Simulation summary

| Formula | System | Method | Remark | Lower bound on the orders of magnitude by which uptake is faster on Mo(110) than on SiOCH at 250 °C | Lower bound on the orders of magnitude by which uptake is faster on Mo(110) than on SiOCH at 400 °C | Lower bound on the orders of magnitude by which uptake is faster on Mo(110) than on SiOCH at 550 °C | Upper limit of the log10 uptake-rate ratio Mo(110)/SiOCH at 250 °C | Upper limit of the log10 uptake-rate ratio Mo(110)/SiOCH at 400 °C | Upper limit of the log10 uptake-rate ratio Mo(110)/SiOCH at 550 °C |
|---|---|---|---|---|---|---|---|---|---|
| uncovered Mo(110) compared with a SiOCH surrogate, methylated amorphous SiO$_2$ carrying 2.8 Si-bound CH$_3$ and 1.4 OH per nm² | initial uptake of MoCl5 after the inhibitor acetylacetone (enol) (100 Pa; a full layer wherever it stays), precursor at 10 Pa | transition-state theory on rev-vdW-DF2//r2SCAN+rVV10 (no better than guessing on published processes) | this method missed its lab check on sticking probabilities; first steps on ideal surfaces, not a film's selectivity; one patch of a glass that a learned potential made; the limits are for a further step that takes 1 s or no time; the slab may have a lower form; this approach missed its lab check on selectivity; uptake on Mo(110) is rough | -3.8 | -5.9 | -7.2 | 4.2 | 0.6 | 0.5 |